Calculated properties

HfZrAu2Al2 (Amm2) / mBEEF (remark: doubtful: the cell and its end members may not have kept one structure) / energy of mixing from ZrAuAl and HfAuAl in the P-6m2 structure -27.08 meV/atom